First-principles data

N on O's site with added H near the interface of amorphous SiO2 on amorphous InGaZnO4 (model 2) (6.4 Å into the amorphous InGaZnO4 from interface 1) was studied in TASK (remark: one site in one model; a metastable level in HSE06; the defect moves or rebonds away from this site; an unsure charge correction; its depth differs with its charge; the same calculation in HSE06 missed its lab check), where its defect level (+4/+2) above E_V of a-InGaZnO4 equals 1.03 eV.

Within HISS, C on O's site with added H near the interface of amorphous Al2O3 on amorphous InGaZnO4 (1.2 Å into the amorphous InGaZnO4 from interface 1) (remark: one site in one model; a metastable level in HSE06; the glass itself may hold the carrier; the passivant doesn't stay bonded at the defect; includes a wider rearrangement of the stack; the same calculation in HSE06 missed its lab check) is found to have a defect level (+2/+1) above E_V of a-InGaZnO4 of 3.08 eV.